Computed values

[PET-MAD-S 1.6 (machine-learned potential)] NbRh₂Pt in P4/mmm: E_f = -0.7 eV/atom